When As on Al's site at the Al core of the 90° Shockley partial in aluminium arsenide (F-43m) (Burgers vector 1/6⟨112⟩, line along ⟨110⟩, glide plane (111), core structure: glide set, with the double-period reconstruction, one defect per 16.1 Å of line) is calculated with r²SCAN (remark: this method missed its lab check in Si; includes the potential of a charged line, which depends on the cell), the defect–dislocation binding energy at midgap E_F, q = +2 at the core and q = +1 in the bulk, positive for attraction is 2.01 eV, the defect–dislocation interaction energy at defect charge q = +2, with attraction counted as positive is 2.53 eV and the defect–dislocation interaction energy at defect charge q = +1, with attraction counted as positive is 1.96 eV.

When Bi on As's site at the Ga core of the perfect 60° dislocation in GaAs (F-43m) (Burgers vector 1/2⟨110⟩, line along ⟨110⟩, glide plane (111), core structure: glide set, with a 5/7 ring and a single period, one defect per 16.0 Å of line) is calculated with r²SCAN (remark: this method missed its lab check in Si), the defect–dislocation interaction energy at defect charge q = 0, with attraction counted as positive is 0.81 eV.